* Ra₂PbTeO₆(110) slab (space group Fm-3m, #225), 6.2 Å slab: HSE06 electron affinity χ 2.1 eV
* CoCuSn₄ (space group R-3m, #166): r²SCAN+rVV10 density of states N(E) averaged over approximately EF ± 0.2 eV 0.377 states/eV per atom
* FrBrCl3 (space group P1), neutral Cl vacancy (site 1 of 6), 30-atom cell: TASK net spin magnetisation per cell 1.002 Bohr magnetons, maximum site-projected spin moment 0.443 Bohr magnetons
* GaS (gallium(II) sulfide) (space group Pnnm, #58), (001) slab, 10.9 Å slab: AM05 electron affinity χ 3.9 eV
* KIrF₆ (potassium hexafluoroiridate(V)) (space group R-3m, #166), (11-20) slab, 3.8 Å slab: r²SCAN+SOC electron affinity χ 6.7 eV
* Pt3In (space group P63/mmc), (0001) surface, 11.5 Å film: LDA (remark: doubtful: it includes the strain energy of another functional's geometry) surface energy γ 1.8 J m⁻²
* Ga₈P₃As₄Sb (space group Pm, #6), neutral point defect V_Ga (site 3 of 8), 32-atom host supercell: r2SCAN mean radial displacement of the defect's first coordination shell (positive outward) -0.242 Å, displacement d_max of the most displaced host atom 0.747 Å
* NbV₄Mn₅ (space group P4/mmm, #123): PET-OMat-S (machine-learned potential) average volume per atom 12 Å³ per atom
* Cd₂Hg₃S₂Se₃ (space group Cm, #8): BLYP+D3 calculated bandgap energy 0.0 eV
* Sr₂Ca₂SbBiO(100) slab (space group I4mm, #107), 11.9 Å slab: PBEsol surface energy γ 0.9 J m⁻²
* VPtGa (space group I4mm, #107), neutral point defect Pt_Ga, 27-atom cell, chemical potentials of the pure elements: PBEsol formation energy E_f -0.5 eV
* HfZr₂(10-11) slab (space group P6/mmm, #191), 10.0 Å slab: HSE06 WF 3.9 eV
* Co3B (space group Pnma), (100) surface, 5.1 Å film: PBEsol+DMFT largest long-lived d-shell local moment in the paramagnetic state 1.327 Bohr magnetons, instantaneous d-shell moment (maximum over sites) 1.772 Bohr magnetons, mass enhancement m*/m 2.771
* TaNbC₂(11-20) slab (space group R3m, #160), 9.3 Å slab: N12 density of states N(E) averaged over approximately EF ± 0.2 eV 0.346 states/eV per atom
* HfZr2MoC4 (space group R3m), Mn substituting for Mo, 1 in 4: PBEsol density of states N(E) averaged over approximately EF ± 0.4 eV 0.284 states/eV per atom, DOS spin polarization near EF 4.41 %, net spin magnetisation per cell 2.36 Bohr magnetons, maximum site-projected spin moment 2.334 Bohr magnetons
* TiMnS₄ (space group P2/m, #10), nanosheet, 1-layer slab: r²SCAN+rVV10 electron affinity χ 5.8 eV
* YAgCuIn (space group F-43m, #216): r2SCAN lattice constant a 6.789 Å
* MgZrIrIn (space group F-43m, #216), point defect Al_In, 1-in-8 replacement: r2SCAN lattice constant a 6.576 Å, mean dopant–neighbour distance over the 8 closest atoms 2.774 Å, change in average atomic volume -0.948 %
* TaSiGe (space group Fmm2): PBEsol average volume per atom 15 Å³ per atom
* Ca₃N₂ (calcium nitride) (space group P-3m1, #164), (10-11) slab, 8.9 Å slab: PBEsol electron affinity χ 1.6 eV
* Pd₆Ag₂B(111) slab (space group Fm-3m, #225), 13.9 Å slab: PBEsol surface energy γ 1.4 J m⁻²
* V₈Mo (space group I4/mmm, #139): SevenNet-0 (machine-learned potential) average volume per atom 14 Å³ per atom
* ThAsS(100) slab (space group P4/nmm, #129), 4.0 Å slab: r²SCAN+SOC density of states N(E) averaged over approximately EF ± 0.2 eV 0.575 states/eV per atom
* LaRhPdP₂(100) slab (space group P4/nmm, #129), 4.2 Å slab: r2SCAN density of states N(E) averaged over approximately EF ± 0.2 eV 0.799 states/eV per atom
* TiPdSi (space group Pnma, #62), point defect Ag_Pd, 1-in-8 replacement: PBEsol substitution energy E_sub 1.7 eV
* In₂GaP₂As (space group Cm, #8), point defect Hg_In (next to 1 As and 3 P), 1-in-12 replacement: PET-OMat-S+D3(BJ) (machine-learned potential) substitution energy E_sub 1.1 eV
* Ca₂Cu₄GeAs₃ (space group C222, #21), point defect Sb_As (4-fold site), 1-in-9 replacement: r2SCAN substitution energy E_sub 0.4 eV
* WTi₂O₆, (10-10)-oriented slab, roughly 13 angstroms thick, using the ordered phase's crystallographic axes, outermost titanium atoms replaced by niobium: r2SCAN density of states N(E) averaged over approximately EF ± 0.2 eV 0.512 states/eV per atom
* TaNiSi(100) slab (space group Pnma, #62), 9.2 Å slab: MVS calculated bandgap energy 0.0 eV
* Cd8S3Se5 (space group P3m1), neutral Se interstitial, 48-atom cell: r2SCAN displacement d_max of the most displaced host atom 1.135 Å
* Ag₂Cu₇(110) slab (space group I4/mmm, #139), 7.7 Å slab: LDA WF 4.9 eV
* Mg4PtSi2 (space group R-3m): HSE06 density of states N(E) averaged over approximately EF ± 0.4 eV 0.300 states/eV per atom